Simulation summary

With optB88-vdW//rev-vdW-DF2, we obtain for the reaction cyclo[C(CCH2)CCHCHCH]* → cyclo[CCCHCHCH]* + CH2C* on Ru/Si-terminated CsCl-type RuSi(110) (remark: not checked against measurements) a reaction energy (each species adsorbed separately) of 0.99 eV. Calculations on CH₂NH* → CH₂* + NH* on Ir(111) with optB88-vdW//rev-vdW-DF2 (remark: not checked against measurements) yield a reaction energy (each species adsorbed separately) of -0.04 eV. With optB88-vdW//rev-vdW-DF2, we obtain for the reaction Al(Me-amd)(CH3)* → Al(CH3)* + Me-amd* on Al-terminated RuAl(100) (Me-amd: N,N'-dimethylacetamidinate) (remark: this method puts whole depositions too far uphill) a reaction energy (each species adsorbed separately) of 0.56 eV. With optB88-vdW//rev-vdW-DF2, we obtain for the reaction cyclo[CCHCH2CHCHCH]* → cyclo[CCHCHCHCHCH]* + H* on Co(0001) (remark: not checked against measurements) a reaction energy (each species adsorbed separately) of -0.43 eV. With r2SCAN+rVV10, we obtain for the reaction N-H* + AlMe3 → N-AlMe2* + CH4 (AlMe3 = trimethylaluminium) on amorphous Si3N4 with 4.3 NH2 and 4.3 NH per nm² (1.16 nm² cell) (remark: not checked against measurements; its edge-sharing tetrahedra may be unusually reactive; one patch of a glass that a learned potential made; the slab has a lower form) a reaction energy (from the separated reactants to the adsorbed products) of -1.63 eV, a reaction energy (from the separated reactants to the separated products) of -1.44 eV, a reaction energy (from the separated reactants to the separated products, with the surface annealed) of -2.32 eV and a desorption energy of the gaseous product of 0.19 eV. Calculations on CHCHCHCC(ads) → CCHCHCC(ads) + H(ads) on the Mo(111) surface with RPBE//rev-vdW-DF2 (remark: not checked against measurements) yield a reaction energy (each species adsorbed separately) of 0.04 eV. Calculations on the step Rh(CH₃NC(CH₃)NCH₂)* → Rh* + CH₃NC(CH₃)NCH₂* on the Al/Rh-terminated RhAl(110) surface with optB88-vdW//rev-vdW-DF2 (remark: this method puts whole depositions too far uphill) yield a reaction energy (each species adsorbed separately) of -0.01 eV. With RPBE//rev-vdW-DF2, we obtain for SiIN(CH₃)₂(ads) → N(CH₃)₂(ads) + SiI(ads) on C49-TiSi₂(021) (Si termination, a < c < b) (remark: not checked against measurements) a reaction energy (each species adsorbed separately) of -0.34 eV. With RPBE//rev-vdW-DF2, we obtain for RuH* dissociation to Ru* and H* on the Ru(0001) surface (remark: this method puts whole depositions too far uphill) a reaction energy (each species adsorbed separately) of -0.21 eV. With PBE0-D3(BJ) on r2SCAN+rVV10 geometries, we obtain for the reaction Si-C + H2 → Si-H + H-C of one molecule with one Si-C bond in a-SiBCN containing 8 at.% H (Si₂₈B₂₄N₅₄C₈H₁₀ cell) (mean over 3 typical bonds) (remark: the same calculation in r2SCAN+rVV10 missed its lab check on reaction energies; the glass is a bond-switching model; this glass's gap and easiest reactions may be those of defects; many such bonds gave no path) a reaction energy (from the free gas and the empty glass, negative if favourable) of 0.72 eV. With HSE06-D3(BJ)//r2SCAN+rVV10, we obtain for the reaction H* + H* → H2(g) (recombinative desorption) at two neighbouring top atoms (Ga-H and Ga-H) on H-passivated Al₀.₂₅Ga₀.₇₅N(0001) (H on three top atoms in four, 1.04 nm² cell) (remark: not checked against measurements; one random arrangement of the alloy) a reaction energy (to the separated products) of 2.56 eV, a reaction energy (to the adsorbed products, before desorption) of 2.28 eV and a desorption energy of the gaseous product of 0.28 eV. Calculations on the reaction O-H* + PCl3 → O-PCl2* + HCl on a-HfO₂ (6.7 OH/nm²) (1.19 nm² cell) with r2SCAN+rVV10 (remark: not checked against measurements; one patch of a glass that a learned potential made; other bonds change too) yield a reaction energy (from the separated reactants to the separated products) of -0.39 eV. Calculations on the surface reaction HI* + O* → OH* + I* on the Al/Ir-terminated IrAl(110) surface with RPBE//rev-vdW-DF2 (remark: not checked against measurements) yield a reaction energy (each species adsorbed separately) of -1.35 eV. Calculations on the reaction Mo(cht)(CO)3 → Mo(cht)(CO)2* + CO (Mo(cht)(CO)3 = tricarbonyl(cycloheptatriene)molybdenum) at a full inhibitor layer of (dimethylamino)trimethylsilane (bound by SiMe3(NMe2) + H* → SiC3H9* + C2H7N; 2.8 per nm²), less one molecule per cell, on a-SiO₂ (4.1 OH/nm²) (1.45 nm² cell) with optB88-vdW//r2SCAN+rVV10 (remark: not checked against measurements; one patch of a glass that a learned potential made; the slab has a lower form) yield a reaction energy (from the separated reactants to the adsorbed products) of 0.58 eV and a reaction energy (from the separated reactants to the separated products) of 0.76 eV. Calculations on W(CH₂)(CH₃)* → W(CH₃)* + CH₂* on Si-terminated tetragonal WSi₂(112) with r2SCAN+rVV10//rev-vdW-DF2 (remark: this method puts whole depositions too far uphill; the surface itself rearranges) yield a reaction energy (each species adsorbed separately) of 0.15 eV. Calculations on the elementary step cyclo[CH(O)CHCHCHCHCHCHCH]* → cyclo[CHCHCHCHCHCHCHCH]* + O* on the Cu(111) surface with optB88-vdW//rev-vdW-DF2 (remark: not checked against measurements) yield a reaction energy (each species adsorbed separately) of -0.63 eV. Calculations on the reaction [C4H9S]* + HfCl4 → Cl* + [C4H9S]HfCl3 at a full inhibitor layer of butanethiol (bound by BuSH + OH* → C4H9S* + H2O; 5.2 per nm²) on a-InGaZnO₄ (6.9 OH/nm²) (1.16 nm² cell) with HSE06-D3(BJ)//r2SCAN+rVV10 (remark: not checked against measurements; in the adsorbed product the ligand only bridges to the surface; one patch of a glass that a learned potential made; the slab has a lower form) yield a reaction energy (from the separated reactants to the adsorbed products) of -0.98 eV. Calculations on the elementary step CH₂CH(C)O* + O* → CHCH(C)O* + OH* on Rh(211) with optB88-vdW//rev-vdW-DF2 (remark: not checked against measurements) yield a reaction energy (each species adsorbed separately) of 0.14 eV. With optB88-vdW//rev-vdW-DF2, we obtain for the reaction Ti(NH2)(Cp)* → Ti(NH2)* + (Cp)* on N/Ti-terminated TiN(100) (remark: this method puts whole depositions too far uphill) a reaction energy (each species adsorbed separately) of 1.95 eV. Calculations on the reaction C2H4* → 2 CH2* on N-terminated ε-TaN(10-11) with r2SCAN+rVV10//rev-vdW-DF2 (remark: not checked against measurements) yield a reaction energy (each species adsorbed separately) of -0.22 eV. Calculations on the reaction MoOCl* → MoO* + Cl* on Si-terminated hexagonal MoSi2(10-11) with RPBE//rev-vdW-DF2 (remark: this method puts whole depositions too far uphill) yield a reaction energy (each species adsorbed separately) of 0.32 eV. Calculations on the decomposition SiFI* → SiI* + F* over Si-terminated PtSi(011), indexed with b < a < c with RPBE//rev-vdW-DF2 (remark: not checked against measurements) yield a reaction energy (each species adsorbed separately) of -0.52 eV. With r2SCAN+rVV10//rev-vdW-DF2, we obtain for the dissociation of adsorbed MoO(NH)Cl₃ into adsorbed MoONCl₃ and H on Mo/N-terminated β-Mo₂N(001) (remark: this method puts whole depositions too far uphill) a reaction energy (each species adsorbed separately) of 0.75 eV. Calculations on the reaction [C6H6N]* + Ru(tmm)(CO)3 → [C6H6N]Ru(tmm)(CO)2* + CO (Ru(tmm)(CO)3 = tricarbonyl(trimethylenemethane)ruthenium) at a full inhibitor layer of aniline (bound by aniline + OH* → C6H6N* + H2O; 4.5 per nm²), less one molecule per cell, on a-Al₂O₃ (7.2 OH/nm²) (1.11 nm² cell) with optB88-vdW//r2SCAN+rVV10 (remark: not checked against measurements; one patch of a glass that a learned potential made; the slab has a lower form) yield a reaction energy (from the separated reactants to the adsorbed products) of 0.73 eV and a reaction energy (from the separated reactants to the separated products) of 0.91 eV. With r2SCAN+rVV10//rev-vdW-DF2, we obtain for CH₃CH₂CH₂CH₃(ads) → CH₃CH₂CH₂CH₂(ads) + H(ads) on the W(110) surface (remark: not checked against measurements) a reaction energy (each species adsorbed separately) of -1.09 eV. Calculations on the reaction CH3CHCH2* → CH2CHCH2* + H* on Al-terminated θ-CuAl2(001) with RPBE//rev-vdW-DF2 (remark: not checked against measurements) yield a reaction energy (each species adsorbed separately) of 0.35 eV. Calculations on the reaction SiH4* → SiH3* + H* on Ni/Si-terminated NiSi(111) precovered with 1.9 (Cp) per nm² (1.54 nm² cell) with optB88-vdW//rev-vdW-DF2 (remark: not checked against measurements) yield a reaction energy (each species adsorbed separately) of -1.24 eV. Calculations on the reaction Si-F + H2O → Si-OH + HF of one molecule with one Si-F bond in amorphous silicon oxyfluoride (SiOF) whose F atomic fraction is 7% (represented by Si₃₆F₈O₆₈) (at one 1.58 Å bond picked for a low transition state, with the attacked Si bonded to 1 F and 3 O, and the leaving F to 1 Si) with rev-vdW-DF2 on r2SCAN+rVV10 geometries (remark: the same calculation in r2SCAN+rVV10 missed its lab check on reaction energies; the glass is a bond-switching model) yield a reaction energy (from the free gas and the empty glass, with the by-product removed to the gas, negative if favourable) of 0.27 eV. Calculations on the reaction CH3CH(CH3)NC(CH3)NC(CH3)CH3* → CH3CH(CH3)NC(CH3)NC(CH2)CH3* + H* on Co/Si-terminated CoSi(100) with r2SCAN+rVV10//rev-vdW-DF2 (remark: not checked against measurements; the slab's lower magnetic state isn't used) yield a reaction energy (each species adsorbed separately) of -0.38 eV. Calculations on the O-loss step CH₃C(O)CHC(CH₂)O* → CH₃CCHC(CH₂)O* + O* on the ScSi(010) slab (Sc/Si-terminated, bulk cell edges c < a < b) with RPBE//rev-vdW-DF2 (remark: not checked against measurements; the program warned about an electronic state) yield a reaction energy (each species adsorbed separately) of 0.13 eV. With HSE06-D3(BJ)//r2SCAN+rVV10, we obtain for the reaction N-H* + N-GaMe2* → (N)2GaMe* + CH4 (later ligand exchange; following N-H* + GaMe3 → N-GaMe2* + CH4; the grafted Ga is bonded to one N and one NH2 of the surface) on GaN(10-10), with one NH2 on each top Ga and one H on each top N (0.99 nm² cell) (remark: not checked against measurements) a reaction energy (to the separated products, at the best site found) of 0.64 eV. With RPBE//r2SCAN+rVV10, we obtain for the reaction O-H* + O-Hf(NMe2)3* → (O)2Hf(NMe2)2* + HNMe2 (later ligand exchange; following O-H* + Hf(NMe2)4 → O-Hf(NMe2)3* + HNMe2; the grafted Hf is bonded to two O of the surface) on hydroxylated m-ZrO₂(1̄11) with 4.5 bridging OH groups per nm² (1.33 nm² cell) (remark: not checked against measurements; may be largely strain) a reaction energy (to the separated products) of -0.32 eV, a reaction energy (to the adsorbed products, before desorption) of -0.18 eV and a desorption energy of the gaseous product of -0.13 eV.